DFT results

When an O atom (bonded to 1 Ga and 2 Zn at 1.81 to 1.95 Å) in amorphous Ga-Zn oxide (Ga:Zn = 1:1) (defect-free, quenched sample 5) is calculated with r2SCAN (remark: such values missed their lab check; a learned potential made the glass), the C_Q (e²qQ/h) of ¹⁷O is 4.89 MHz and the quadrupolar asymmetry is 0.48.
We ran r2SCAN on an O atom (bonded to 2 In and 2 Ga; 3.29 Å from the defect) at an O vacancy with one H 3.2 Å away (charge -1; as H on metal; the missing O was bonded to 3 In and 1 Ga; the metals nearest to the vacant site are Ga at 1.7 Å, In at 1.8 Å, In at 2.5 Å, Ga at 3.6 Å and Ga at 3.7 Å) in amorphous indium-gallium oxide (1:1 In:Ga) (remark: such values missed their lab check; a learned potential made the glass; metals trap two of the electrons, and in HSE06 such forms are almost never as stable as charge +1) and found that its C_Q (e²qQ/h) of ¹⁷O is 2.50 MHz and its quadrupolar asymmetry is 0.24.
We ran HSE06 on r2SCAN geometries on an O atom (bonded to 3 In and 1 Zn; 3.42 Å from the defect) at an O vacancy (charge 0; the missing O was bonded to 4 In; nearest metals In at 1.4 Å, In at 2.0 Å, In at 2.4 Å, In at 2.8 Å and Zn at 3.7 Å) in amorphous indium-zinc oxide (2:1 In:Zn) (remark: such values missed their lab check; a learned potential made the glass) and found that its C_Q (e²qQ/h) of ¹⁷O is -2.47 MHz.
When an O atom (bonded to 1 Ga and 3 Zn; to 1 Ga and 2 Zn without the defect; 2.39 Å from the defect) at an O vacancy (charge +2; the missing O was bonded to 1 Ga and 3 Zn; nearest metals Ga at 1.8 Å, Zn at 2.2 Å, Zn at 2.3 Å, Zn at 2.3 Å and Zn at 3.1 Å) in amorphous Ga-Zn oxide (Ga:Zn = 1:2) is calculated with HSE06 on r2SCAN geometries (remark: such values missed their lab check; a learned potential made the glass), the C_Q (e²qQ/h) of ¹⁷O is 2.96 MHz.
When an O atom (bonded to 3 Ga; 2.86 Å from the defect) at interstitial H (charge -1; as a hydroxyl; nearest metals Ga at 2.5 Å, Zn at 2.5 Å, Ga at 2.5 Å, Ga at 2.7 Å and Ga at 2.8 Å) in amorphous Ga-Zn oxide (Ga:Zn = 2:1) is calculated with r2SCAN (remark: such values missed their lab check; a learned potential made the glass; metals trap two of the electrons), the C_Q (e²qQ/h) of ¹⁷O is 5.67 MHz and the quadrupolar asymmetry is 0.28.
When an O atom (bonded to 2 In and 1 Zn; 3.59 Å from the defect) at an O vacancy (charge 0; the missing O was bonded to 1 In, 2 Ga and 1 Zn; nearest metals In at 1.6 Å, Ga at 1.6 Å, Ga at 2.7 Å, Zn at 3.1 Å and Ga at 3.2 Å) in amorphous In-Ga-Zn oxide (In:Ga:Zn = 3:2:1) is calculated with HSE06 on r2SCAN geometries (remark: such values missed their lab check; a learned potential made the glass; the structure isn't a minimum in HSE06), the C_Q (e²qQ/h) of ¹⁷O is 5.16 MHz.
We ran LAK on r2SCAN geometries on an O atom (bonded to 2 Ga and 1 Zn; 2.86 Å from the defect) at an O vacancy (charge 0; the missing O was bonded to 3 Ga; nearest metals Ga at 1.5 Å, Ga at 1.6 Å, Ga at 2.1 Å, Ga at 3.6 Å and Ga at 3.7 Å) in amorphous Ga-Zn oxide (Ga:Zn = 5:1) (remark: such values missed their lab check; a learned potential made the glass) and found that its C_Q (e²qQ/h) of ¹⁷O is 4.46 MHz.
When an O atom (bonded to 3 In at 2.06 to 2.13 Å) in amorphous In-Ga oxide (In:Ga = 2:1) (defect-free, quenched sample 4) is calculated with r2SCAN (remark: such values missed their lab check; a learned potential made the glass), the C_Q (e²qQ/h) of ¹⁷O is 5.42 MHz and the quadrupolar asymmetry is 0.38.
When an O atom (bonded to 3 In; 3.12 Å from the defect) at an O vacancy (charge 0; the missing O was bonded to 3 In and 1 Ga; nearest metals In at 1.7 Å, In at 2.0 Å, Ga at 2.4 Å, In at 2.7 Å and In at 3.6 Å) in amorphous indium-gallium oxide (3:1 In:Ga) is calculated with r2SCAN (remark: such values missed their lab check; a learned potential made the glass), the C_Q (e²qQ/h) of ¹⁷O is 5.06 MHz and the quadrupolar asymmetry is 0.41.
When an O atom (bonded to 3 In and 1 Zn; 3.49 Å from the defect) at an O vacancy holding two H (charge +2; as one H on metal and a hydroxyl; the missing O was bonded to 3 In and 1 Ga; nearest metals Ga at 1.8 Å, In at 2.2 Å, In at 2.5 Å, In at 2.8 Å and In at 3.6 Å) in amorphous phase of In-Ga-Zn-O with 10:1:1 cation stoichiometry is calculated with r2SCAN (remark: such values missed their lab check; a learned potential made the glass; includes a lasting rearrangement of the glass), the C_Q (e²qQ/h) of ¹⁷O is 3.35 MHz and the quadrupolar asymmetry is 0.73.
We ran r2SCAN on an O atom (bonded to 1 In and 3 Zn at 1.93 to 2.12 Å) in amorphous In-Ga-Zn oxide (In:Ga:Zn = 1:3:6) (defect-free, quenched sample 7) (remark: such values missed their lab check; a learned potential made the glass) and found that its C_Q (e²qQ/h) of ¹⁷O is 0.88 MHz and its quadrupolar asymmetry is 0.88.
We ran LAK on r2SCAN geometries on an O atom (bonded to 4 In; 1.80 Å from the defect) at an O vacancy holding one H (charge -1; as H on metal; the missing O was bonded to 3 In; nearest metals In at 1.8 Å, In at 2.1 Å, In at 2.4 Å, In at 3.4 Å and In at 3.6 Å) in amorphous indium-zinc oxide (5:1 In:Zn) (remark: such values missed their lab check; a learned potential made the glass; it may ionize in a larger cell; metals trap two of the electrons, and in HSE06 such forms are almost never as stable as charge +1; the sign means little, as η is near 1) and found that its C_Q (e²qQ/h) of ¹⁷O is -3.20 MHz.
We ran r2SCAN on an O atom (bonded to 4 Zn; 3.60 Å from the defect) at an O vacancy holding one H (charge -1; as H on metal; the missing O was bonded to 1 Ga and 2 Zn; nearest metals Ga at 1.5 Å, Zn at 1.5 Å, Zn at 1.9 Å, Zn at 3.1 Å and Zn at 3.2 Å) in amorphous gallium-zinc oxide (1:5 Ga:Zn) (remark: such values missed their lab check; a learned potential made the glass; it may ionize in a larger cell; metals trap two of the electrons, and in HSE06 such forms are almost never as stable as charge +1; the sign means little, as η is near 1) and found that its C_Q (e²qQ/h) of ¹⁷O is 2.64 MHz and its quadrupolar asymmetry is 0.90.
We ran r2SCAN on an O atom (bonded to 2 In and 1 Zn; to 3 In and 1 Zn without the defect; 2.54 Å from the defect) at an O vacancy holding one H (charge +1; as H on metal; the missing O was bonded to 1 In and 3 Zn; nearest metals Zn at 1.9 Å, Zn at 2.3 Å, Zn at 2.5 Å, In at 2.8 Å and Zn at 3.8 Å) in amorphous In-Ga-Zn oxide (In:Ga:Zn = 2:1:2) (remark: such values missed their lab check; a learned potential made the glass) and found that its C_Q (e²qQ/h) of ¹⁷O is 5.01 MHz and its quadrupolar asymmetry is 0.72.
When an O atom (bonded to 1 In and 2 Ga at 1.84 to 2.08 Å) in amorphous phase of In-Ga-Zn-O with 2:3:1 cation stoichiometry (quenched sample no. 7, free of defects) is calculated with r2SCAN (remark: such values missed their lab check; a learned potential made the glass), the C_Q (e²qQ/h) of ¹⁷O is 5.23 MHz and the quadrupolar asymmetry is 0.42.
When an O atom (bonded to 1 In and 3 Zn; 2.91 Å from the defect) at an O vacancy (charge +2; the missing O was bonded to 4 In; nearest metals In at 1.7 Å, In at 2.5 Å, In at 2.7 Å, In at 2.7 Å and Zn at 3.5 Å) in amorphous indium-zinc oxide (1:1 In:Zn) is calculated with HSE06 on r2SCAN geometries (remark: such values missed their lab check; a learned potential made the glass; the structure isn't a minimum in HSE06), the C_Q (e²qQ/h) of ¹⁷O is -4.22 MHz.
When an O atom (bonded to 2 In, 1 Ga and 1 Zn; 3.67 Å from the defect) at an O vacancy (charge 0; the missing O was bonded to 2 In and 1 Ga; nearest metals Ga at 1.6 Å, In at 1.8 Å, In at 2.5 Å, In at 3.3 Å and In at 3.5 Å) in amorphous In-Ga-Zn oxide (In:Ga:Zn = 4:1:1) is calculated with HSE06 on r2SCAN geometries (remark: such values missed their lab check; a learned potential made the glass), the C_Q (e²qQ/h) of ¹⁷O is -2.05 MHz.
When an O atom (bonded to 3 In and 1 Zn; 3.46 Å from the defect) at interstitial H (charge -1; as a hydroxyl; nearest metals Zn at 2.5 Å, Zn at 2.6 Å, In at 2.8 Å, Ga at 3.0 Å and In at 3.2 Å) in amorphous In-Ga-Zn oxide (In:Ga:Zn = 2:1:3) is calculated with LAK on r2SCAN geometries (remark: such values missed their lab check; a learned potential made the glass; it may ionize in a larger cell; metals trap two of the electrons, and in HSE06 such forms are almost never as stable as charge +1; includes a lasting rearrangement of the glass), the C_Q (e²qQ/h) of ¹⁷O is 2.18 MHz.
We ran r2SCAN on an O atom (bonded to 1 In, 1 Ga and 2 Zn; to 1 In, 1 Ga and 1 Zn without the defect; 3.02 Å from the defect) at an O vacancy with one H 3.9 Å away (charge -1; as H on metal; the missing O was bonded to 1 In and 2 Ga; the metals nearest to the vacant site are In at 1.4 Å, Ga at 1.7 Å, Zn at 2.2 Å, Ga at 2.8 Å and Zn at 3.6 Å) in amorphous phase of In-Ga-Zn-O with 1:2:1 cation stoichiometry (remark: such values missed their lab check; a learned potential made the glass; metals trap two of the electrons, and in HSE06 such forms are almost never as stable as charge +1) and found that its C_Q (e²qQ/h) of ¹⁷O is 2.28 MHz and its quadrupolar asymmetry is 0.27.
We ran HSE06 on r2SCAN geometries on an O atom (bonded to 2 Ga and 1 Zn; 3.94 Å from the defect) at an O vacancy (charge 0; the missing O was bonded to 1 In and 2 Ga; nearest metals In at 1.2 Å, Ga at 1.6 Å, Ga at 3.2 Å, Ga at 3.3 Å and Ga at 3.4 Å) in amorphous In-Ga-Zn oxide (In:Ga:Zn = 1:4:1) (remark: such values missed their lab check; a learned potential made the glass; includes a lasting rearrangement of the glass) and found that its C_Q (e²qQ/h) of ¹⁷O is -5.52 MHz.
When an O atom (bonded to 3 Ga; 3.34 Å from the defect) at interstitial H (charge -1; as a hydroxyl; nearest metals Ga at 2.5 Å, Ga at 2.6 Å, In at 2.9 Å, In at 3.1 Å and Ga at 3.3 Å) in amorphous In-Ga oxide (In:Ga = 1:2) is calculated with LAK on r2SCAN geometries (remark: such values missed their lab check; a learned potential made the glass; it may ionize in a larger cell; metals trap two of the electrons, and in HSE06 such forms are almost never as stable as charge +1), the C_Q (e²qQ/h) of ¹⁷O is 4.22 MHz.
When an O atom (bonded to 2 In and 2 Zn; 3.89 Å from the defect) at an O vacancy with one H 3.3 Å away (charge -1; as H on metal; the missing O was bonded to 2 In and 2 Zn; the metals nearest to the vacant site are In at 1.6 Å, Zn at 1.8 Å, Zn at 2.0 Å, Zn at 2.3 Å and Zn at 3.6 Å) in amorphous phase of In-Ga-Zn-O with 5:1:6 cation stoichiometry is calculated with r2SCAN (remark: such values missed their lab check; a learned potential made the glass; it may ionize in a larger cell; metals trap two of the electrons, and in HSE06 such forms are almost never as stable as charge +1), the C_Q (e²qQ/h) of ¹⁷O is -2.05 MHz and the quadrupolar asymmetry is 0.46.
We ran r2SCAN on an O atom (bonded to 4 Zn; 3.99 Å from the defect) at an O vacancy holding one H (charge +1; as H on metal; the missing O was bonded to 3 Zn; nearest metals Zn at 1.7 Å, Zn at 1.8 Å, Zn at 2.7 Å, Zn at 2.9 Å and Zn at 3.2 Å) in amorphous indium-zinc oxide (1:2 In:Zn) (remark: such values missed their lab check; a learned potential made the glass) and found that its C_Q (e²qQ/h) of ¹⁷O is 1.84 MHz and its quadrupolar asymmetry is 0.52.
We ran r2SCAN on an O atom (bonded to 5 Zn; 2.94 Å from the defect) at interstitial H (charge -1; as H on metal; nearest metals Zn at 1.6 Å, In at 1.9 Å, Zn at 2.7 Å, Zn at 3.0 Å and Zn at 3.1 Å) in amorphous indium-zinc oxide (1:3 In:Zn) (remark: such values missed their lab check; a learned potential made the glass; usually not the lowest form at this charge) and found that its C_Q (e²qQ/h) of ¹⁷O is 2.41 MHz and its quadrupolar asymmetry is 0.27.